Calculated properties

At the r2SCAN+SOC level, SeS (C2) shows an intrinsic σ/τ at 900 K of 0.00089 ×10¹⁸ per Ω m s.
At the r2SCAN+SOC level, TaCoSi (Pnma) (remark: The undoped crystal's own electrons and holes change the coefficient by 10 μV/K or more up to 10²¹ per cm³ at 300 K, up to 10²¹ at 600 K and up to 10²¹ at 900 K, and the second set's often at heavier doping and lower temperature too. Those values, of which some even have their sign reversed, hang on the overlap, and on giving electrons and holes the same relaxation time. HSE06 gives these bands no gap) shows a thermoelectric power of the undoped crystal at 300 K of 8 uV/K, a thermoelectric power of the undoped crystal at 600 K of -2 uV/K and a thermoelectric power of the undoped crystal at 900 K of -8 uV/K.
According to hybrid DFT (HSE06), K3NbS4 (Pnma) has a high-frequency dielectric constant of 3.63, an index of refraction (n) of 1.90, a double refraction of 0.039, a reflectance in the transparent region below the gap of 0.097 and an electronic dipole polarizability of 25.5 Å³ per formula unit.
At the r2SCAN+rVV10 level, AcHICl (R3m) (at a temperature of 600 K) shows a phonon frequency below which 50% of the heat is carried for a grain size of 100 nm of 45 1/cm and a phonon frequency below which 90% of the heat is carried for a grain size of 100 nm of 90 1/cm.
According to DFT (PBEsol), RhSe2 (Pnma) has an intrinsic resistivity at 300 K of 100.0 μΩ·cm.
According to DFT (r2SCAN), Mg2RuO4 (P4122) has an average volume per atom of 10.8 Å3/atom.
At the DFT (r2SCAN) level, SrLaTa2O3N3 (P1) shows a NLO coefficient d_powder of 32.1 pm/V, a max. d_SHG (all polarizations parallel) of 62.4 pm/V and a Miller's delta of 0.136 pm/V.
At the HSE06+SOC level, holes in MgAl2GeN4 (I-42m) shows a thermopower at 900 K for a doping level of 1e+18 cm⁻³ of 878 uV/K, a thermopower at 900 K for a doping level of 1e+19 cm⁻³ of 679 uV/K, a thermopower at 900 K for a doping level of 1e+20 cm⁻³ of 481 uV/K and a thermopower at 900 K for a doping level of 1e+21 cm⁻³ of 284 uV/K.
At the DFT (r2SCAN) level, Y2(CN2)3 (R-3c) shows a phonon cut-off frequency ν_max of 2257 1/cm, a mean phonon frequency of 581 1/cm, a Θ_D from the first moment of the phonon DOS of 1114 K, a width of the widest forbidden frequency range between phonon bands of 696 1/cm, a vibrational energy at 0 K of 108.0 meV per atom and an isochoric specific heat capacity (298 K) of 0.603 J/(g K).
At the DFT (r2SCAN) level, CaAlAsO (P63mc) (at a temperature of 300 K) shows a κ_L of 9.4 W/(m·K), a lattice thermal conductivity κ_l in the absence of isotopic disorder of 9.5 W/(m·K), a lattice contribution to the thermal conductivity with 100 nm grains of 6.2 W/(m·K), a thermal diffusivity α (lattice only) of 5.0 mm²/s, a heat capacity at constant volume (C_v) of 1.89 MJ/(m³ K) and a heat-capacity-weighted mean anharmonic linewidth relative to frequency (%) of 1.2.
According to r2SCAN+U, Ni2Ge3O8 (C2/m) has an rms vibrational amplitude of O in the a direction at 298 K of 0.072 Å, an rms vibrational amplitude of O in the b direction at 298 K of 0.064 Å and a root mean square atomic displacement (O, ∥ c, 298 K) of 0.067 Å.
According to DFT (r2SCAN), SrAgGe2O6 (C2/c) (remark: has imaginary modes) has a largest imaginary phonon frequency of -49 1/cm, a phonon cut-off frequency ν_max of 871 1/cm and a highest zone-centre LO frequency of 869 1/cm.
At the DFT (r2SCAN) level, Sc6WO12 (R-3) (at a temperature of 600 K) shows a cubic force at classical thermal amplitudes (% of harmonic) of 21, a percentage contribution of four-phonon processes to the scattering of heat-carrying phonons of 14 and a wave-like tunneling share of κ_L in percent of 34.
According to r2SCAN+SOC, hole-type charge carriers in SrSb2O4 (C2/m) has a thermopower at 900 K for a doping level of 1e+18 cm⁻³ of 756 uV/K, a thermopower at 900 K for a doping level of 1e+19 cm⁻³ of 558 uV/K, a thermopower at 900 K for a doping level of 1e+20 cm⁻³ of 362 uV/K and a thermopower at 900 K for a doping level of 1e+21 cm⁻³ of 180 uV/K.
At the hybrid DFT (HSE06) level, Ba2Ni(OH)6 (P21/c) shows a high-frequency dielectric constant of 3.01, an index of refraction (n) of 1.73, a double refraction of 0.012, a reflectance in the transparent region below the gap of 0.072 and an electronic dipole polarizability of 15.2 Å³ per formula unit.
According to DFT (r2SCAN), YZrN2 (R-3m) has a ΔH_f of -1.97 eV per atom.